With r²SCAN, we obtain for ordered Hf0.5Zr0.5SiS [Imma] (remark: doubtful: it includes the strain energy of another functional's geometry) an alloy formation enthalpy from the P4/nmm parent compounds ZrSiS and HfSiS of 0.668 meV atom⁻¹.